First-principles data

[HSE] Rb2AgTaS4 (#2): computed largest eigenvalue gap in the neighborhood of the Fermi level = 3.529 eV, computed E_gap (HOMO-LUMO) = 3.529 eV